DFT results

We ran r²SCAN on the recoil ejection of AlF2 from the surface of AlN(0001) with three F for every four top Al atoms (AlF₂ with its shared ligands kicked outward normal to the surface, its Al bonded to 3 surface N atoms and its F atoms making 2 bonds to surface Al, Al 1.69 Å under the uppermost atom, 1.00 nm², 0 K) and found that its mean aluminum-nitrogen bond length to the surface before the kick is 1.92 Å, its mean fluorine-aluminum bond length to the surface before the kick is 1.85 Å, its mean aluminum-fluorine bond length within the group before the kick is 2.12 Å, its group Bader charge q_Bader before recoil is 0.64 e, its Bader effective charge of the struck aluminum atom before momentum transfer is 2.44 e and its mean partial charge from Bader analysis on the aluminum attached to it before momentum transfer is 2.43 e.
When a C atom (bonded to H, C and N; 1.6 Å above the adsorbate-free surface's top heavy atom) of intact adsorbed imidazole on hydroxylated m-ZrO₂(1̄11) at a bridging OH coverage of 4.5 nm⁻² (adsorbed at an areal density of 0.75/nm²) is calculated with HSE06 ΔSCF on r2SCAN+rVV10 geometries (remark: not checked against measurements), the core-level C 1s binding-energy shift (relative to C bonded to H, C and N in gaseous imidazole, 1.37 and 1.37 Å from its heavy neighbours) is -0.22 eV.
When the reaction WF6* → WF5* + F* on Si-terminated tetragonal WSi2(112) precovered with 3.2 N(CH3)2 per nm² (1.24 nm² cell) is calculated with harmonic transition-state theory on RPBE//rev-vdW-DF2 (remark: may be too fast, as any rise to the separated fragments isn't counted; the reactant is unbound in this method, so this means little), the decadic logarithm of the forward rate coefficient in s⁻¹ at 200 °C is 6.2, the decadic logarithm of the forward rate coefficient in s⁻¹ at 300 °C is 7.2 and the decadic logarithm of the forward rate coefficient in s⁻¹ at 400 °C is 8.0.
When a C atom (bonded to H and 2 C, and to 3 Co of the surface) of intact adsorbed Pt(MeCp)Me3 on bare Co(0001) (coverage 1.19 per nm²) is calculated with r2SCAN on r2SCAN+rVV10 geometries (remark: at best metastable, as a reacted form is lower), the ground-state Bader charge of C is -0.25 e, the q_Bader(C) with the core hole (hole charge included) is -1.20 e and the Bader electrons gained by the adsorbate upon core-hole creation (overestimates the charge transfer) is 0.79.
We ran LC-ωPBE-D3(BJ)/SMD//B3LYP-D4 on the Si-N hydrolysis step in acidic wet etching of SiCN (modeled by the SiF₃-NHCH₃ cluster) with aqueous H₃O⁺ (associative pathway, 3 additional explicit waters, etchant concentration 1 mol/L) (remark: this method missed its lab check; the change with temperature is unreliable; probably too high, as the hydronium must stay beside the bond; ωB97M-V's Si-N barriers are far below those from measured etch rates) and found that its log10 of the Eyring rate constant per bond (s⁻¹) at 80 °C and 1 M etchant is 2.6 and its log10 of the Eyring rate constant per bond (s⁻¹) at 160 °C and 1 M etchant is 4.1.
When S replacing O in HZO (space group Pc, #7) (O site, 2 Hf + 1 Zr neighbours at a mean 2.11 Å, net moment 1 μB at charge +3 and 0 μB at charge +2, metastable form at charge +2) is calculated with HSE06 (remark: one charge is never the lowest (negative U); the carrier changes its orbital on the way; the host also self-traps holes; such barriers missed their lab check, and real ones can be far lower), the Marcus barrier for valence-band hole capture by the +2 charge state is 0.05 eV.
We ran r²SCAN on an O atom (bonded to 2 Ga and 1 Zn; 3.71 Å from the defect) at an O vacancy with one H 2.1 Å away (charge -1; as H on metal; the missing O was bonded to 1 Ga and 3 Zn; the metals nearest to the vacant site are Ga at 1.7 Å, Zn at 1.8 Å, Zn at 2.0 Å, Zn at 2.6 Å and Zn at 2.7 Å) in amorphous InGaZnO₄ generated with a cooling rate of 270 K/ps (remark: such values missed their lab check; a learned potential made the glass; it may ionize in a larger cell; metals trap two of the electrons, and in HSE06 such forms are almost never as stable as charge +1; includes a lasting rearrangement of the glass) and found that its electric quadrupole coupling constant C_Q of the O-17 nucleus is 3.63 MHz and its EFG tensor asymmetry is 0.77.
We ran r²SCAN on hexagonal wurtzite CdS (P6₃mc) containing 2.8×10²⁰ Al per cm³ on Cd sites, 1.39% of them (periodic impurity array (q = 0), undoped r2SCAN+rVV10 latt. params., w/o SOC) (remark: not checked against measurements) and found that its M_rms·V_cell for dopant scattering of electrons (q = 0.31 Å⁻¹, states 0.46 eV from Ec) is 100 eV Å³.